| formula | case | method | result |
|---|---|---|---|
| atomic H on the Si-terminated hexagonal MoSi2(10-11) surface | the most weakly bound atom of an adsorbed layer of 9.8 H atoms/nm² (7 per cell), with the others left on the surface, most stable site | rev-vdW-DF2 | height h of H above the top atoms of the bare surface -0.07 angstrom; shortest H–Mo distance 1.73 angstrom; shortest H–Si distance 2.11 angstrom; d(H–nearest H) 2.16 angstrom; distance from H to its nearest H neighbor in the adlayer 2.16 angstrom; partial charge on H from Bader analysis -0.28 e |
| substitutional H at a lattice site 3.4 Å below the ferromagnetic Ni(100) surface | H sits at the side of the vacancy, whose formation is included | rev-vdW-DF2 | height h of H above the top atoms of the bare surface -4.09 angstrom; H offset from the lattice site 1.12 angstrom; shortest H–Ni distance 1.67 angstrom; partial charge on H from Bader analysis -0.13 e; magnetic moment change of the slab -1.2 μB; maximum host-atom displacement 0.05 angstrom |